DFT results

Formula  Space group  System  Method  Remark  Result
Ge3Si  No. 12  Al_Ge center (site 2 of 6), doped with 8.33% aluminum  LDA  -  calculated gap between filled and empty levels 0.000 eV
tetragonal lead tetroxide  -  Fe_Pb center (3-fold site), substitution level 1/12  HSE06  -  calculated gap between filled and empty levels 1.512 eV; net spin moment of the cell 4 μB; largest spin moment on one atom 3.611 μB
BaWN3  No. 1  C_N center (site 6 of 6), doped with 16.7% carbon  PBEsol  doubtful: the moment doesn't fit the electron count, so bands are partly filled on this k-mesh  calculated gap between filled and empty levels 0.000 eV
BaLa2RuO6  No. 148  -  r2SCAN  -  calculated gap between filled and empty levels 0.672 eV
Mo2STe3  No. 187  Mo_Te⁰ center (site 3 of 3), calculated in a cell of 36 atoms  M05-2X  doubtful: the moment doesn't fit the electron count, so bands are partly filled on this k-mesh  calculated gap between filled and empty levels 0.000 eV; net spin moment of the cell 1 μB; largest spin moment on one atom 0.362 μB
Ba2In2O5 (barium indium oxide)  No. 15  Zn_In center, substitution level 1/8  DD-RSH-CAM  -  calculated gap between filled and empty levels 2.915 eV; net spin moment of the cell 1 μB; largest spin moment on one atom 0.698 μB
tetradymite-type Sb2SeTe2  No. 166  S_Te center, substitution level 1/14  rVV10  doubtful: the k-points may have missed a band edge, or a crossing of bands  calculated gap between filled and empty levels 0.164 eV
Zn2Cr3GaSe8  R-3m  neutral Se vacancy (next to 3 Cr and 1 Zn), 28-atom cell  LDA  not the ground state; doubtful: the moment doesn't fit the electron count, so bands are partly filled on this k-mesh  calculated gap between filled and empty levels 0.000 eV